First-principles data

| Formula | Case | Theory | Remark | Result |
|---|---|---|---|---|
| a-In–Ga–Zn–O with cation ratio In:Ga:Zn = 1:1:4 | In atom (bonded to 4 O and 1 H; to 5 O without the defect; 1.92 Å from the defect) at an O vacancy holding two H (charge +2; as one H on metal and a hydroxyl; the missing O was bonded to 2 In and 2 Zn; nearest metals In at 1.9 Å, Zn at 2.1 Å, Zn at 2.2 Å, Ga at 3.1 Å and In at 3.2 Å) | DFT (r2SCAN) | not checked against measurements; a learned potential made the glass; without the cell's charged background, about 0.2 eV higher per unit of positive charge; with the core hole its sign may differ | initial-state contribution to the In 1s binding energy shift from the average over In atoms in the defect-free film 0.30 eV; In 1s binding energy shift without final-state effects, relative to the same atom in the absence of the defect 0.61 eV |
| Bi/GaAs(110) (single adatom, bare surface) | - | transition-state theory on rev-vdW-DF2 with r²SCAN+rVV10's prefactor | the same calculation in r2SCAN+rVV10 missed its lab check on barriers | hop frequency per pathway in the second easiest direction at 25 °C 6.2e-09 s⁻¹; hop frequency per pathway in the second easiest direction at 100 °C 8.6e-05 s⁻¹; hop frequency per pathway in the second easiest direction at 250 °C 4.5 s⁻¹; hop frequency per pathway in the second easiest direction at 400 °C 1900 s⁻¹ |
| Si(001)-(2×1) slab with the remaining surface sites passivated by hydrogen | band of the Ge-Si stretch of SiH3 bonded to Ge (one mode per cell) at the reacting site after the step SiH3Cl(g) → SiH3* + Cl* (at neighbouring atoms of two dimers in one row (bare Ge and bare Ge)), 2.4 nm² cell | r²SCAN+rVV10 | not checked against measurements; the product may have lower forms | surface-normal component of the infrared intensity per cell 0.0 km/mol |
| an antiparallel bilayer of GaSe-type InTe with its upper layer shifted 5/12 of the cell's long diagonal from AbbA AccA stacking | sites lettered from the bottom, anions in capitals, AbbA BaaB is at 1/3 | r²SCAN+rVV10 | not checked against measurements | energy vs. the AbbA BaaB stacking 11.75 meV per unit cell; perpendicular distance between facing atomic planes of neighbouring layers 3.492 Å |